{"compound": "Na3GdMn2O6", "space_group": "#2", "method": "r2SCAN+U+rVV10", "crystallographic density Dx [g/cm^3]": 4.99, "signed distance to the hull of all other phases (positive above) [meV atom⁻¹]": 67}